First-principles data

Within SevenNet-0 (machine-learned potential), Ba2MgAu6Si in R-3m, No. 166 is found to have a formation energy of -0.63 eV per atom.
Within DFT (PBEsol), B20 CoSi in P213 is found to have a calculated band gap of 0.00 eV.
Substitutional Sb on the P site (site 2 of 2) in CsSiP2O7F in P21, No. 4 (sublattice concentration 1/8) was studied in r2SCAN+D3(BJ) (remark: doubtful: the cell isn't fully relaxed), where its calculated widest gap near the Fermi level equals 4.095 eV and its calculated gap between filled and empty levels equals 4.095 eV.
Within hybrid DFT (HSE06), Fe substituting for Pt in TaPtCuZn in F-43m (1 in 8) is found to have a density of states within about 0.4 eV of the Fermi level of 0.384 states/eV per atom.
The (110) surface of La3Ag2Zn in P4/mmm (5.3 Å film) was studied in vdW-DF2, where its density of states within about 0.2 eV of the Fermi level equals 1.786 states/eV per atom.
Zr substituting for Hf (6-fold site) in Hf10VSnSb4 in C2 (1 in 20) was studied in SCAN+rVV10 (remark: doubtful: it includes the strain energy of another functional's geometry), where its substitution energy equals -0.27 eV.
Within hybrid DFT (HSE06), VCu2 in I4/mmm (remark: doubtful: it includes the strain energy of another functional's geometry) is found to have a formation energy of 0.15 eV per atom.
A (100)-oriented surface of Sn2MnTe4 in C2/m, No. 12 (thickness t = 13.5 Å) was studied in HSEsol, where its density of states within about 0.2 eV of the Fermi level equals 0.299 states/eV per atom, its spin polarisation near the Fermi level equals 22.12 % and its largest spin moment on one atom equals 4.309 μB.
Within DFT (LDA), Cu2ZnGeTe4 in I-42m is found to have a calculated gap between filled and empty levels of 0.000 eV.
Within DFT (r2SCAN), substitutional Se on the N site in silver tetracyanoborate (AgBC4N4) in P-43m, No. 215 (sublattice concentration 1/16) is found to have a net spin moment of the cell of 1 μB and a largest spin moment on one atom of 0.406 μB.
Sc3CuAg2Se6 in P-31m, No. 162 was studied in DFT (PBEsol), where its elastic Debye temperature equals 256.4 K.
Within DFT (r2SCAN), a (110)-oriented surface of Sc2IrAl in P4/mmm, No. 123 (thickness t = 11.6 Å) is found to have a surface energy of 1.51 J/m².
Within DFT (PBEsol), NbW2Al in Immm, No. 71 is found to have a bulk modulus of 225 GPa.
A (001) film of Mn4GeS8 (about 14 Å thick (on the ordered crystal's own axes)) was studied in DFT (r2SCAN) (remark: doubtful), where its work function equals 4.97 eV.
Within r2SCAN+D3(BJ)-ATM, Cd5Hg2Se7 in P1, No. 1 is found to have a calculated widest gap near the Fermi level of 0.525 eV and a calculated gap between filled and empty levels of 0.525 eV.
A neutral Sc monovacancy (next to 1 B and 5 Cl) in Sc4BBrCl4 in C2/m, No. 12 (supercell of 30 atoms) was studied in DFT (r2SCAN), where its density of states within about 0.4 eV of the Fermi level equals 0.294 states/eV per atom.
Nb2Mo in I4/mmm, No. 139 was studied in SG4, where its calculated band gap equals 0.00 eV.
NiAu2CuSn2 in Immm, No. 71 was studied in SCAN+rVV10, where its density of states within about 0.2 eV of the Fermi level equals 0.414 states/eV per atom.
Within DFT (PBEsol), the (010) surface of La2RhGa in P21/m (5.9 Å film) is found to have a density of states within about 0.2 eV of the Fermi level of 0.842 states/eV per atom.
Sn3SSe5 in P31m, No. 157 was studied in PET-MAD-S 1.6+D3(BJ) (machine-learned potential), where its formation energy equals -0.46 eV per atom.
Within PBEsol+DMFT, ScZrRuCo in P4mm, No. 99 is found to have a largest lasting moment of a d shell in the paramagnet of 0.270 μB and a largest instantaneous moment of a d shell of 1.462 μB.
A (10-10)-oriented surface of Zr6Ga2Al in P-62m, No. 189 (thickness t = 13.0 Å) was studied in r2SCAN+SOC, where its density of states within about 0.2 eV of the Fermi level equals 1.347 states/eV per atom.
Substitutional Si on the B site in LiSrBO3 in P21/c, No. 14 (sublattice concentration 1/4) was studied in DFT (r2SCAN), where its substitution energy equals 1.84 eV.
Mg2Cd8S6Te3Se in Pm was studied in DFT (r2SCAN), where its formation energy equals -0.79 eV per atom.